Calculated properties

r2SCAN ΔSCF predicts that an O atom (of a hydroxyl; neighbours Ga at 1.82 Å (which has 4 O), In at 2.24 Å (6 O); H at 1.006 Å; 1.01 Å from the defect) at interstitial H (charge -1; as a hydroxyl; nearest metals Ga at 2.4 Å, In at 2.5 Å, In at 2.6 Å, In at 2.8 Å and Ga at 3.0 Å) in low-density non-crystalline InGaZnO4 (mass density 4.75 g/cm³) (remark: a learned potential made the glass; it may ionize in a larger cell; metals trap two of the electrons, and in HSE06 such forms are almost never as stable as charge +1; without the cell's charged background, about 0.2 eV higher per unit of positive charge) has a XPS chemical shift ΔEb of the O 1s level relative to its mean in the defect-free film of 0.81 eV.
PBE0-D3(BJ)//ωB97X-D3(BJ) predicts that the gas-phase dissociative ionization e⁻ + Ni(CO)2(NMe3) → Ni(CO)2⁺ + NMe3 + 2 e⁻ (remark: not checked against measurements; the double hybrid and the other functionals disagree) has a thermochemical threshold at 0 K of 8.52 eV.
ωB97M-V//ωB97X-D3(BJ) gives the gas-phase dissociative ionization e⁻ + IrCp(CO)(PMe3) → IrCp(CO) + PMe3⁺ + 2 e⁻ (remark: not checked against measurements; a ground state's spin is unsure) a thermochemical threshold at 0 K of 10.88 eV.
LAK on r2SCAN geometries predicts that an In atom (neighbours O at 2.10, 2.13, 2.14, 2.24 and 2.58 Å; nearest metal Ga at 3.12 Å; 3.55 Å from the defect) with the most spin in its sphere at an O vacancy holding one H (charge 0; as H on metal; the missing O was bonded to 3 Ga; nearest metals Ga at 1.7 Å, Ga at 1.8 Å, Ga at 2.2 Å, Ga at 3.4 Å and Ga at 3.5 Å) in amorphous In-Ga oxide (In:Ga = 1:5) (remark: a learned potential made the glass; it may ionize in a larger cell; this form is never the stable one in HSE06) has a s-orbital spin population in the atom's PAW sphere of 0.112 electrons, a l = 1 projected spin population in the atom's PAW augmentation sphere of 0.055 electrons and an atomic d spin population ρd within the PAW radius of 0.004 electrons.
r2SCAN predicts that a Se-on-N substitution (Se(N)) in beta-silicon nitride (N sublattice position coordinated by 3 Si atoms, mean separation 1.73 Å, total spin magnetization 0 μB (charge state +1), 1 μB (charge state 0), metastable state of the +1 defect) (remark: one charge is never the lowest (negative U)) has a ΔQ (+1/0) of 5.10 amu^½ Å and a max. atomic displacement, +1/0 of 0.81 Å.
r2SCAN-D4//ωB97X-D3(BJ) gives the reaction SnCl2(NH3)(g) + e⁻ → SnCl(NH3)(g) + Cl⁻(g) (remark: not checked against measurements) a thermochemical threshold at 0 K of 0.61 eV.
transition-state theory on rev-vdW-DF2//r2SCAN+rVV10 predicts that aniline adsorbed on bare ruthenium(0001) (1.01 nm² supercell, gas pressure 10 Pa) (remark: this method missed its lab check on desorption) has a lg θeq for molecular adsorption at 250 °C, with no reactions considered of 0.0.
ωB97M-V/SMD//B3LYP-D4 gives the aqueous cleavage of the Si-C bond of SiF3-CH(SiH3)2 (a cluster model of SiC or SiCO) by OH⁻ (3 further explicit waters, etchant at 1 mol/L, associative path) (remark: this method missed its lab check) a reactant complex (RC) electronic energy relative to infinitely separated reactants of -28.4 kJ mol⁻¹, an electronic energy of INT1 (adduct) relative to the isolated reactants of -142.4 kJ mol⁻¹, a TS2 electronic energy (Si-C bond breaks, vs. free reactants) of -8.4 kJ mol⁻¹, an INT2 electronic energy relative to infinitely separated reactants (bond broken, new substituent on the central atom) of -9.2 kJ mol⁻¹, a relative electronic energy of TS3 (transfer of 4 H, separated reactants = 0) of -9.0 kJ mol⁻¹ and an electronic energy of the product complex relative to the isolated reactants of -223.4 kJ mol⁻¹.
LDA predicts that wurtzite Al0.75Sc0.25N:Be (18.8% of cation sites) with compensating N vacancies (6.25% of N sites) (fully relaxed Al27Sc12Be9N45 supercell, one special quasi-random structure) has a static dielectric constant perpendicular to c at fixed strain of 9.81 and a low-frequency dielectric constant for E ∥ c, clamped cell of 15.02.
r2SCAN-D4/SMD//B3LYP-D4 predicts that the aqueous cleavage of the Si-N bond of Si(NHSiH3)3-NH2 (a cluster model of silicon nitride) by HO2⁻ (keeping its O-O bond) (microsolvated by 3 extra waters, 1 mol/L etchant, associative route) (remark: this method missed its lab check; the change with temperature is unreliable; ωB97M-V's Si-N barriers are far below those from measured etch rates) has a log10 k (Eyring, per bond, k in s⁻¹, 80 °C, 1 M etchant) of 4.5.
r2SCAN + T-matrix and Boltzmann transport gives a P-on-As substitution (P(As)) in InAs (indium(III) arsenide) (N_defect = 1E+20 cm-3, zero defect charge) (remark: this method missed its lab check; the host's gap nearly or wholly closes in this functional) a ⟨τph-def⁻¹⟩ at 0.5 THz (IFC perturbation only) of 0.0016 ns⁻¹, a ⟨τph-def⁻¹⟩ at 1 THz (IFC perturbation only) of 0.057 ns⁻¹, a ⟨τph-def⁻¹⟩ at 1.5 THz (IFC perturbation only) of 2.4 ns⁻¹ and a ⟨τph-def⁻¹⟩ at 2 THz (IFC perturbation only) of 5.2 ns⁻¹.
harmonic transition-state theory on optB88-vdW//rev-vdW-DF2 predicts that the dissociation of adsorbed MoF5 into adsorbed MoF4 and F on Mo/N-terminated β-Mo2N(001) (remark: the same calculation in rev-vdW-DF2 missed its lab check on barriers; it probably has a faster way to split) has a log₁₀ of the forward rate constant kf (s⁻¹) at 200 °C of 4.0, a log₁₀ of the forward rate constant kf (s⁻¹) at 300 °C of 5.6, a log₁₀ of the forward rate constant kf (s⁻¹) at 400 °C of 6.8, a log10 kb (s⁻¹ per site, unit coverages) at 300 °C of 2.0 and a log10 of the reactive uptake coefficient per gas-surface collision at T = 300 °C of 0.0.
rev-vdW-DF2 predicts that substrate-free 1L 2H-WS2 with one Li adatom has a lowest-energy charge state for a mid-gap Fermi level of 1 e.
PBEsol gives monoclinic (P21/c) Hf0.5Zr0.5O2 with La on 6.25% of the cation sites and compensating vacancies on 1.56% of the O sites (clamped to the polar phase's (001) plane at -2% biaxial strain, in its own lowest orientation, one quasi-random Hf15Zr15La2O63 cell) (remark: not checked against measurements) an energy difference from the polar Pca2_1 film, E − E_film(Pca2_1) of -17.3 meV per formula unit.
transition-state theory on r2SCAN+rVV10 predicts that the etch step (*Si)2SiF2 → the surface without it + SiF2(g) (SiF2 leaving; once the site has reacted with 1 F2) on Si(111) with one F on each top Si atom (periodic surface cell, 1.15 nm² in area) (remark: this method missed its lab check on barriers; a lower path may exist; an adsorbed atom starts beneath the surface; the products lie above the transition state) has a base-10 logarithm of the rate constant over the barrier, in s⁻¹, at 25 °C of -26.4, a base-10 logarithm of the rate constant over the barrier, in s⁻¹, at 250 °C of -8.4 and a base-10 logarithm of the rate constant over the barrier, in s⁻¹, at 600 °C of 1.2.
r2SCAN predicts that an O atom (bonded to 2 Ga and 1 Zn; 3.26 Å from the defect) at an O vacancy holding one H (charge +1; as H on metal; the missing O was bonded to 2 Ga and 1 Zn; nearest metals Ga at 1.9 Å, Zn at 1.9 Å, Ga at 2.4 Å, Ga at 3.7 Å and Zn at 3.9 Å) in amorphous InGaZnO_x (In/Ga/Zn molar ratio 1/3/2) (remark: not checked against measurements; a learned potential made the glass; without the cell's charged background, about 0.2 eV higher per unit of positive charge; with the core hole its sign may differ) has an O 1s binding energy shift in the initial-state approximation, relative to the O mean in the pristine film of -0.08 eV and a defect-induced initial-state shift in the O 1s binding energy of the same atom of 0.17 eV.